Simulation summary

r2SCAN with spin–orbit coupling predicts that C3H5N3O4S (P-1, No. 2) has a valence spin splitting of 0.00 meV, a valence spin splitting coefficient α of 0.00 eV Å, a conduction spin splitting of 0.00 meV and a conduction spin splitting coefficient α of 0.00 eV Å.
r2SCAN+U shifted to the HSE06 gap gives CrHPO3·2H2O (P2_12_12_1, No. 19) a refractive index at long wavelengths of 1.57, an electronic permittivity of 2.47, a refractive index at 589 nm of 1.59, a birefringence at long wavelengths of 0.013, a birefringence at 589 nm of 0.014 and a Abbe number of 64.
r2SCAN meta-GGA predicts that orthorhombic potassium tetrafluoroborate has an electrons per atom (filled shells, K 3p) of 6.0, a band centre from the valence band top (filled shells, K 3p) of -8.59 eV, an electrons per atom (filled shells, B 2p) of 0.8, a band centre from the valence band top (filled shells, B 2p) of -3.93 eV, an electrons per atom (filled shells, F 2p) of 5.6 and a band centre from the valence band top (filled shells, F 2p) of -1.71 eV.
r2SCAN meta-GGA predicts that ZrTiSb (P4/nmm) has a resistivity times mean free path along worst axis of 34.2 ×10⁻¹⁶ Ω m².
r2SCAN meta-GGA predicts that Ti5Co6Ni intermetallic (Immm, No. 71) has a plasma frequency of 2.79 eV, a rms Fermi velocity of 2.65 ×10⁵ m/s, a resistivity times mean free path of 19.3 ×10⁻¹⁶ Ω m², a lowest plasma frequency of 2.50 eV, a highest plasma frequency of 2.99 eV and a resistivity times mean free path along best axis of 16.2 ×10⁻¹⁶ Ω m².
r2SCAN+U predicts that K2MgCrF6 (potassium magnesium chromium fluoride) (I4/mmm, No. 139) has a mean Bader basin volume (K) of 18.0 Å³, a mean Bader basin volume (Mg) of 4.4 Å³, a mean Bader basin volume (Cr) of 10.1 Å³ and a mean Bader basin volume (F) of 14.3 Å³.
r2SCAN+rVV10 predicts that ScTlPo2 (R-3m) has an electrons per atom (filled shells, Sc 3d) of 1.7, a band centre from the Fermi level (filled shells, Sc 3d) of -2.81 eV, an electrons per atom (filled shells, Tl 6s) of 1.9, a band centre from the Fermi level (filled shells, Tl 6s) of -6.16 eV, an electrons per atom (filled shells, Tl 6p) of 1.1 and a band centre from the Fermi level (filled shells, Tl 6p) of -5.08 eV.
r2SCAN meta-GGA gives Ca3Ni2 (Cmmm) an electrons outside the atoms per formula unit of 0.62.
r2SCAN+rVV10 gives Cs3Ce3ThSe8 (R-3m) a distance to the next valence band of its spin of 0.00 eV and a distance to the valence top of the other spin of 0.02 eV.
r2SCAN meta-GGA gives SmCdGa (P-62m) a plasma frequency of 1.52 eV, a rms Fermi velocity of 4.04 ×10⁵ m/s, a resistivity times mean free path of 91.0 ×10⁻¹⁶ Ω m², a lowest plasma frequency of 1.09 eV, a highest plasma frequency of 2.14 eV and a resistivity times mean free path along best axis of 48.9 ×10⁻¹⁶ Ω m².
r2SCAN meta-GGA gives Cu2Zn8Ga (C2/m) a unscreened plasma energy of free electrons of 6.42 eV, a least unscreened plasma energy over polarisations of 6.18 eV, a lowest plasmon of 12.89 eV, a plasmonic quality −ε1/ε2 at 633 nm of 0.51, a sunlight absorbed by an opaque piece of 24 % and a daylight through a 10 nm film of 9 %.
r2SCAN+rVV10 gives C14H10Cl2N2 (P21/c) an electrons per atom (filled shells, Cl 3p) of 5.1 and a band centre from the valence band top (filled shells, Cl 3p) of -3.59 eV.
r2SCAN meta-GGA predicts that Ti2Cr3Mn intermetallic (R-3m, No. 166) has a field gradient Vzz (Ti) of -0.54 ×10²¹ V/m², a field gradient's asymmetry (Ti) of 0.00, a quadrupole coupling size (Ti) of 3.24 MHz, a highest NQR line (Ti) of 0.694 MHz, a field gradient Vzz (Cr) of -1.06 ×10²¹ V/m² and a field gradient's asymmetry (Cr) of 0.36.
r2SCAN meta-GGA predicts that LaP7 (P21/c) has a mean electron mass of 0.91 electron masses.
r2SCAN+U predicts that BaNi2(AsO4)2 (R-3, No. 148) has a gap slope with pressure of 20.0 meV/GPa, a theoretical gap slope with log volume of -1.13 eV, a theoretical least direct gap slope with log volume of -1.13 eV, a log moment slope with log volume of 0.00 and a hydrostatic bulk modulus of 56.6 GPa.
r2SCAN+rVV10 gives the 119Sn Mössbauer spectrum of CsKSnS3 (cesium potassium tin sulfide) (C2/m, No. 12) an isomer shift against CaSnO3 or SnO2 (Sn) of 1.29 mm/s, a quadrupole splitting (Sn) of 1.37 mm/s, a field gradient Vzz (Sn) of -14.5 ×10²¹ V/m² and a field gradient's asymmetry (Sn) of 0.93.
r2SCAN+U gives Li3Fe2O6 (lithium iron oxide) (C2/m, No. 12) a states at the Fermi level per eV per atom of its element (Fe 3d) of 0.086 and a states at the Fermi level per eV per atom of its element (O 2p) of 0.066.
r2SCAN meta-GGA gives Pd6AuZn5 (Immm) a plasma frequency of 6.17 eV, a rms Fermi velocity of 10.2 ×10⁵ m/s, a resistivity times mean free path of 13.6 ×10⁻¹⁶ Ω m², a lowest plasma frequency of 5.28 eV, a highest plasma frequency of 7.33 eV and a resistivity times mean free path along best axis of 9.71 ×10⁻¹⁶ Ω m².
r2SCAN meta-GGA predicts that CaCuAg intermetallic (P2_1/c, No. 14) has an absorption of a small sphere in water (400 to 700 nm) of 32 μm²/μm³ and an absorption of a small sphere in water (700 to 1350 nm) of 4.5 μm²/μm³.
r2SCAN meta-GGA predicts that Mg2Pd5Al intermetallic (Pbam, No. 55) has a volume of 15 Å³ per atom.
r2SCAN meta-GGA gives Fe14CoGe (iron cobalt germanide) (Cmmm, No. 65) a plasma frequency of 4.40 eV, a rms Fermi velocity of 4.33 ×10⁵ m/s, a resistivity times mean free path of 14.0 ×10⁻¹⁶ Ω m², a lowest plasma frequency of 4.24 eV, a highest plasma frequency of 4.60 eV and a resistivity times mean free path along best axis of 11.9 ×10⁻¹⁶ Ω m².
r2SCAN+rVV10 predicts that Rb2BaHg2S4 (C2/m) has a hole mass (along c) of 0.95 m_e, a hole mass (along b) of 1.2 m_e and a hole mass (normal to the bc plane) of 19 m_e.
r2SCAN meta-GGA gives YAu2ZnGa2 intermetallic (P-3m1, No. 164) a shear modulus of 21.1 GPa, a Young's modulus of 59.2 GPa, a Poisson ratio of 0.40, a density of 10.2 g/cm³, a hydrostatic bulk modulus of 96.9 GPa and a universal anisotropy index of 2.4.
r2SCAN meta-GGA predicts that La2Am intermetallic (R-3m, No. 166) has a states at Fermi level with spin-orbit coupling of 1.12 per eV per atom.
r2SCAN+rVV10 gives LaY3Se6 (lanthanum yttrium selenide) (P2_1/m, No. 11) a theoretical band gap of 1.1 eV.
r2SCAN meta-GGA gives Pd2O2F3 (C2/c, No. 15) a shear modulus of 44.1 GPa, a Young's modulus of 118 GPa, a Poisson ratio of 0.33, a density of 6.30 g/cm³, a hydrostatic bulk modulus of 116 GPa and a universal anisotropy index of 1.1.
HSE06 hybrid DFT predicts that CuV4Te8 (copper vanadium telluride) (F-43m, No. 216) has a theoretical band gap of 0.0 eV.
r2SCAN meta-GGA predicts that Sc3Ag4Ge2 (P-62m) has a nearest neighbours (Ag–Ge) of 2.62 Å, a nearest neighbours (Ag–Ag) of 2.70 Å and a nearest neighbours (Sc–Ge) of 2.89 Å.
r2SCAN meta-GGA gives KPb2OsO6 (potassium lead osmium oxide) (P2_1/c, No. 14) a nearest neighbours (Os–O) of 1.86 Å, a nearest neighbours (Pb–O) of 2.38 Å and a nearest neighbours (K–O) of 2.60 Å.
r2SCAN meta-GGA predicts that VCr2Mn (F-43m) has a mean Bader basin volume (V) of 11.5 Å³, a mean Bader basin volume (Cr) of 13.2 Å³ and a mean Bader basin volume (Mn) of 14.5 Å³.
r2SCAN meta-GGA gives PdSnTe (palladium tin telluride) (Pbca, No. 61) a plasma frequency of 1.36 eV, a rms Fermi velocity of 3.02 ×10⁵ m/s, a resistivity times mean free path of 97.3 ×10⁻¹⁶ Ω m², a lowest plasma frequency of 1.31 eV, a highest plasma frequency of 1.42 eV and a resistivity times mean free path along best axis of 78.4 ×10⁻¹⁶ Ω m².
r2SCAN+rVV10 gives LiTlRuCl6 (lithium thallium ruthenium chloride) (P312, No. 149) a net moment of 0.0 μB per atom.